DFT results

Calculations on the neutral C interstitial in Zr4N3 [#139] (35-atom supercell, N-rich conditions) with PBEsol yield an energy of formation of -2.46 eV.

With MACE-MPA-0 (machine-learned potential), we obtain for a neutral vacant Y site in YSc7 [#225] (32-atom supercell, Y-rich conditions) an energy of formation of 1.76 eV.

With r²SCAN, we obtain for a neutral vacant W site (next to 5 Mo and 3 W) in W4Mo3 [#160] (28-atom supercell, Mo-rich conditions) an energy of formation of 3.38 eV.

Calculations on a neutral vacant Zn site (next to 1 Se and 3 Te) in HgZn2Se2Te [#156] (24 atoms per supercell, pure elements as reference) with r2SCAN+D3(BJ)+SOC (remark: doubtful: it includes the strain energy of another functional's geometry) yield an energy of formation of 2.49 eV.

Calculations on a neutral C vacancy (site 2 of 2) in Zr8Ge2C3N3 [P-3m1] (48-atom cell, from the pure elements) with PET-MAD-S 1.6 (machine-learned potential) yield an energy of formation of 2.34 eV.

With SOGGA, we obtain for a neutral Se vacancy (site 2 of 2) in ZrSSe [Pmn21] (24-atom cell, from the pure elements) (remark: doubtful: it includes the strain energy of another functional's geometry) an energy of formation of 3.28 eV.

With PBEsol, we obtain for a neutral vacant Cu site in CuCr2O4 [#227] (28 atoms per supercell, pure elements as reference) an energy of formation of 0.54 eV.

Calculations on a neutral O vacancy (site 1 of 3) in KGaCr2O8 [C2/m] (36-atom cell, from the pure elements) with r2SCAN+rVV10 (remark: doubtful: it includes the strain energy of another functional's geometry) yield an energy of formation of 3.80 eV.

Calculations on a neutral vacant Rh site in Rh2ZnIn5 [#84] (32 atoms per supercell, pure elements as reference) with PET-OMAD-S (machine-learned potential) yield an energy of formation of 1.74 eV.

With LDA, we obtain for a neutral C interstitial in Ge5C [P-3m1] (36-atom cell, Ge-rich) (remark: doubtful: it includes the strain energy of another functional's geometry) an energy of formation of -1.50 eV.

With PBEsol, we obtain for a neutral Al interstitial in In4GaAlAs6 [Pm] (24-atom cell, from the pure elements) (remark: doubtful) an energy of formation of 1.69 eV.

Calculations on a neutral vacant Sn site in a sheet of LiSnBr3 (20 atoms per supercell, pure elements as reference) with r²SCAN yield an energy of formation of 1.92 eV.